First-principles data

C2TiW (No. 166) by r2SCAN → bare Drude plasma energy 5.65 eV, minimum unscreened plasma energy over polarizations 4.90 eV, plasmonic figure of merit −ε′/ε″ at 633 nm 0.14, fraction of incident sunlight absorbed by an opaque specimen 40 %, visible transmittance T_vis at a film thickness of 10 nm 37 %, spectral extent of optical hyperbolicity 0.00 eV
SrAl3(BO3)4 (R32) by r2SCAN → rigidity modulus 80.8 GPa, modulus of elasticity 210 GPa, Poisson ratio (ν) 0.30, theoretical density 3.58 g/cc, K 167 GPa, universal anisotropy 0.61
C4H4N4O2Zn (No. 14) by r2SCAN+rVV10 → principal EFG component Vzz at the Zn site -4.38 ×10²¹ V/m², Zn-site field-gradient asymmetry parameter 0.97, Zn quadrupolar coupling constant CQ (absolute value) 12.9 MHz, highest-frequency Zn NQR line 3.44 MHz
C11H17F3N2O2 (P-1) by r2SCAN+rVV10 → electron mass parallel to the a-axis 1.0 m0, electron effective mass perpendicular to the ac plane 44 m0
Rb4P3 (Cmcm) by r2SCAN+rVV10 → Rb 4p PDOS per atom integrated over occupied states 6.0, occupied Rb 4p band centre relative to the VBM -12.50 eV, P 3p PDOS per atom integrated over occupied states 4.1, occupied P 3p band centre relative to the VBM -2.26 eV
Ba3Te2O9 (P63/mmc) by r2SCAN → electron DOS effective mass 0.49 m0, conduction band effective density of states Nc at 300 K 8.6e+18 cm^-3, CB1–CB2 separation 0.45 eV, hole effective mass 3.0 m0, hole density-of-states effective mass 2.9 m0, effective density of states for holes at T = 300 K 1.3e+20 cm^-3
Te3TiZr (No. 11) by r2SCAN+rVV10 → DOS(EF) (with SOC) 0.41 per eV per atom
PdSn4Y2 (No. 38) by r2SCAN → Y 4d partial density of states at the Fermi level per eV per Y atom 0.44, Pd 4d partial density of states at the Fermi level per eV per Pd atom 0.15, Sn 5s partial density of states at the Fermi level per eV per Sn atom 0.027, Sn 5p partial density of states at the Fermi level per eV per Sn atom 0.23